| formula | symmetry | method | calculated band gap Eg [eV] |
|---|---|---|---|
| Ba4Sn2Bi5 | #10 | HISS | 0.00 |